Simulation summary

Crystal	System	Theory	Remark	Frozen-host frequency of the lowest-lying of the three vibrational modes of the silicon atom [cm⁻¹]	Si local vibrational mode (LVM) frequency, middle of three, host frozen [cm⁻¹]	Frozen-host frequency of the hardest of the three vibrational modes of the silicon atom [cm⁻¹]
interstitial Si atom beneath the Ta(110) surface	1.6 Si atoms/nm², lowest-energy site 2.15–4.3 Å below the surface	rev-vdW-DF2	metastable, as a structure with a displaced host atom lies over 1 eV lower	391	391	529